compound & symmetry & case & functional & remark & ionization energy [eV] \\
\hline
BaPdO$_3$ (barium palladium oxide) & P6$_3$mc & (11$\bar{2}$0)-oriented surface, d$_{slab}$ = 5.7 Å & r²SCAN & - & 4.82 \\
intermetallic Y$_4$CuIn(010) & P2$_1$/m & d$_{slab}$ = 3.5 Å & HSE & - & 2.79 \\
FeBiO4 & I41md & (110) surface, 9.7 Å film & r²SCAN & - & 6.07 \\
Sr2IrNiO6 & I4/m & (100) surface, 5.5 Å film & r²SCAN+rVV10 & - & 5.05 \\
ZrSSe & P2/m & two-dimensional (2D) nanosheet, 1-layer slab & rVV10 & - & 5.98 \\
LaAgInGa & F-43m & (110) surface, 5.0 Å film & r²SCAN+rVV10 & - & 3.43 \\
GaBNP(11$\bar{2}$0) & P3m1 & d$_{slab}$ = 7.9 Å & r²SCAN+D4 & - & 5.40 \\
In$_2$Ga$_4$Te$_3$Se$_3$ & Cm & two-dimensional (2D) nanosheet, 1-layer slab & rMS-RPBEl & doubtful & 5.32 \\
In$_2$GaAl$_2$As$_5$ (indium gallium aluminum arsenide) & Imm2 & (010)-oriented surface, d$_{slab}$ = 6.2 Å & GGA-PBEsol & - & 5.00 \\
EuMoO4 & I41/a & (001) surface, 5.8 Å film & HSE & - & 4.52 \\
Ca4GeS5 & - & (100) film, about 9 Å thick (on the ordered crystal's own axes) & r²SCAN & - & 4.36 \\
Fr$_2$Te$_3$ (francium telluride) & Cmc2$_1$ & (110)-oriented surface, d$_{slab}$ = 13.9 Å & HSE & - & 4.37 \\
ordered InTe$_{0.5}$S$_{0.5}$ & - & two-dimensional (2D) nanosheet & N12 & doubtful & 5.50 \\
SrPtPoO$_6$(11$\bar{2}$0) & P312 & d$_{slab}$ = 8.1 Å & HISS & - & 7.22 \\
TlHfS$_2$F(010) & P2$_1$/m & d$_{slab}$ = 7.3 Å & GGA-PBEsol & - & 5.91 \\
Sr2PdO4 & Pbam & (010) surface, 4.9 Å film & OFR2 & - & 3.33 \\